band alignment in G0W0 (on r2SCAN's bands) predicts that the (001) facet of BiTlF<sub>4</sub> (No. 11) has a G0W0 ionization potential of the most stable surface of 7.71 eV and an EA (G0W0, most stable surface) of 1.68 eV.

r2SCAN+rVV10 gives a neutral S vacancy in Ir2S7 (P21/m) (S-rich) a formation energy of 0.89 eV.

r2SCAN+rVV10 gives Cu2Al2Se3S (C2) a K<sub>0</sub> of 79 GPa.

r²SCAN predicts that RhTa<sub>2</sub>H<sub>2</sub> (No. 139) has a K<sub>0</sub> of 239 GPa.

r²SCAN predicts that MnFeSi (Pnma) has a K<sub>0</sub> of 169 GPa.

PET-MAD, on structures that it relaxed and DFT didn't gives the (11-20) facet of Al<sub>3</sub>Ir (No. 194) (remark: on (11−20), nearest to Al) a dissociation barrier of adsorbed CO (MLIP, on MLIP-relaxed structures) of 1.02 eV, an E<sub>TS</sub> for CO dissociation (relaxed and evaluated with an ML potential) of -0.33 eV and a CO dissociation final-state energy E<sub>FS</sub> (adjacent fragments, ML potential energies and geometries) of -2.97 eV.

the study of doping limits (r2SCAN, against HSE06's band edges) predicts that β-Ti<sub>4</sub>Bi<sub>2</sub>O<sub>11</sub> has an n-type Fermi-level pinning position below the conduction band edge of 0.60 eV and a p-type doping limit relative to the valence band maximum of 1.50 eV.

G0W0 with the Bethe-Salpeter equation (from r2SCAN) predicts that LuCl<sub>3</sub> (No. 194) has a computed G0W0+BSE optical gap of 5.41 eV, a lowest G₀W₀-BSE excitation energy at Q = 0 of 5.41 eV and a computed electron–hole binding energy counted in the optical gap E<sub>opt</sub> of 1.09 eV.

r²SCAN gives Rh<sub>3</sub>Ni<sub>3</sub>Zr<sub>2</sub> (No. 47) a V/N of 14.1 A^3/atom.

r²SCAN gives Pd5Al3 (I4/mmm) a formation enthalpy of -0.79 eV atom⁻¹.

r2SCANh gives Sn<sub>8</sub>Be<sub>7</sub>MgAs<sub>16</sub> (No. 82) a formation enthalpy of -0.27 eV atom⁻¹.

r2SCAN+rVV10 predicts that ScSbO<sub>4</sub> (No. 65) has a calculated density of 5.41 g/cm³, an energy above the convex hull of competing phases of -79 meV/atom and a cohesive energy E<sub>c</sub> of 5.66 eV atom⁻¹.